Within PBEsol on rescaled r²SCAN geometries, a freestanding 1.04-nm-thick (100)-oriented thin film of RuAl (Pm-3m) (7 atomic layers, both faces Al-terminated, with 5.6 O atoms/nm² adsorbed in an ordered layer on the top face) (remark: not checked against measurements) is found to have an E_ads per O atom (vs. ½ O2, negative = exothermic, ZPE excluded) of -3.27 eV.
A freestanding 0.78-nm-thick (001)-oriented thin film of MoSi2 (I4/mmm) (6 atomic layers, both faces Si-terminated and cut 1.29 Å above the next Mo layer, with 9.7 O atoms/nm² adsorbed in an ordered layer on the top face) was studied in r2SCAN (remark: not checked against measurements; partly reconstructed from the ideal cut), where its E_ads per O atom (vs. ½ O2, negative = exothermic, ZPE excluded) equals -3.10 eV.
A freestanding 0.61-nm-thick (100)-oriented thin film of Al3Sc (Pm-3m) (3 atomic layers, both faces Al-terminated, with 6 O atoms/nm² adsorbed in an ordered layer on the top face) was studied in PBEsol on rescaled r²SCAN geometries (remark: not checked against measurements), where its E_ads per O atom (vs. ½ O2, negative = exothermic, ZPE excluded) equals -3.87 eV.
A freestanding 0.64-nm-thick (100)-oriented thin film of TiN (Fm-3m) (3 atomic layers, with 5.6 O atoms/nm² adsorbed in an ordered layer on the top face) was studied in r2SCAN (remark: not checked against measurements; partly reconstructed from the ideal cut), where its E_ads per O atom (vs. ½ O2, negative = exothermic, ZPE excluded) equals -2.81 eV.
Within r2SCAN, a freestanding 0.66-nm-thick (100)-oriented thin film of CoSi (P213) (12 atomic layers, both faces Co/Si-terminated and cut 0.87 Å above the next Co/Si layer, with 5.2 O atoms/nm² adsorbed in an ordered layer on the top face) (remark: not checked against measurements; magnetic here, unlike the bulk, perhaps spuriously) is found to have an E_ads per O atom (vs. ½ O2, negative = exothermic, ZPE excluded) of -2.82 eV.
A free-standing 1.17 nm thick (010) film of NiSi (Pnma) (7 atomic layers, with 3.5 O atoms/nm² adsorbed in an ordered layer on the top face) was studied in r2SCAN (remark: not checked against measurements), where its E_ads per O atom (vs. ½ O2, negative = exothermic, ZPE excluded) equals -3.72 eV.
Within PBEsol on rescaled r²SCAN geometries, a freestanding 1.07-nm-thick (111)-oriented thin film of NiAl (Pm-3m) (13 atomic layers, both faces Al-terminated, with 7.1 O atoms/nm² adsorbed in an ordered layer on the top face) (remark: not checked against measurements) is found to have an E_ads per O atom (vs. ½ O2, negative = exothermic, ZPE excluded) of -3.01 eV.
A freestanding 1.23-nm-thick (111)-oriented thin film of CoSi2 (Fm-3m) (12 atomic layers, both faces Si-terminated and cut 0.77 Å above the next Co layer, with 8.2 O atoms/nm² adsorbed in an ordered layer on the top face) was studied in RPBE on rescaled r²SCAN geometries (remark: not checked against measurements), where its E_ads per O atom (vs. ½ O2, negative = exothermic, ZPE excluded) equals -2.22 eV.
Within r2SCAN, a freestanding 1.07-nm-thick (0001)-oriented thin film of Ru (P63/mmc) (5 atomic layers, with 7.9 O atoms/nm² adsorbed in an ordered layer on the top face) (remark: not checked against measurements) is found to have an E_ads per O atom (vs. ½ O2, negative = exothermic, ZPE excluded) of -2.89 eV.
A freestanding 1.86-nm-thick (111)-oriented thin film of Cu (Fm-3m) (9 atomic layers, with 9 O atoms/nm² adsorbed in an ordered layer on the top face) was studied in RPBE on rescaled r²SCAN geometries (remark: not checked against measurements), where its E_ads per O atom (vs. ½ O2, negative = exothermic, ZPE excluded) equals -0.74 eV.
Within r2SCAN, a freestanding 0.62-nm-thick (111)-oriented thin film of NiSi2 (Fm-3m) (6 atomic layers, both faces Si-terminated and cut 0.78 Å above the next Ni layer, with 8 O atoms/nm² adsorbed in an ordered layer on the top face) (remark: not checked against measurements) is found to have an E_ads per O atom (vs. ½ O2, negative = exothermic, ZPE excluded) of -2.44 eV.